Computed values

According to r2SCAN+rVV10, a free-standing (10-10) film of hexagonal La₂O₃, space group P-3m1, 4 cation layers thick (indexed on a 3.9 × 3.9 × 6.1 Å cell, 2×1 cell, with 2 HF taken up on each face per 48 Å² cell) (remark: not checked against measurements) has a d_1,2 (cation layers numbered from the surface, mean of both surfaces) of 3.354 angstrom and a d_2,3 (cation layers numbered from the surface, mean of both surfaces) of 3.432 angstrom.
According to r2SCAN+rVV10, an unsupported (0001) nanosheet of 6 cation layers taken from the wurtzite polymorph of GaN (P6_3mc) (2×2 cell, with 2 × (Cl⁻ added on the positive face and H⁺ added on the negative face) per 35 Å² cell) (remark: not checked against measurements) has a d_1,2 (cation layers numbered from the P+ surface) of 2.599 angstrom, a d_2,3 (cation layers numbered from the P+ surface) of 2.579 angstrom, a d_3,4 (cation layers numbered from the P+ surface) of 2.577 angstrom, a d_4,5 (cation layers numbered from the P+ surface) of 2.577 angstrom and a d_5,6 (cation layers numbered from the P+ surface) of 2.582 angstrom.
At the r2SCAN+rVV10 level, an unsupported (210) nanosheet comprising 8 cationic layers of antipolar Pbca-Hf₀.₅Zr₀.₅O₂ (indexed on a 10.0 × 5.2 × 5.1 Å cell, Hf and Zr in alternate planes, with 3 H2O taken up on each face per 73 Å² cell) (remark: not checked against measurements; sensitive to the arrangement of H) shows an interlayer spacing between cation layers 1 and 2 (numbered from the surface with the higher vacuum level) of 1.519 angstrom, an interlayer spacing between cation layers 2 and 3 (numbered from the surface with the higher vacuum level) of 2.084 angstrom, an interlayer spacing between cation layers 3 and 4 (numbered from the surface with the higher vacuum level) of 1.552 angstrom, an interlayer spacing between cation layers 4 and 5 (numbered from the surface with the higher vacuum level) of 2.071 angstrom, an interlayer spacing between cation layers 5 and 6 (numbered from the surface with the higher vacuum level) of 1.551 angstrom and an interlayer spacing between cation layers 6 and 7 (numbered from the surface with the higher vacuum level) of 2.084 angstrom.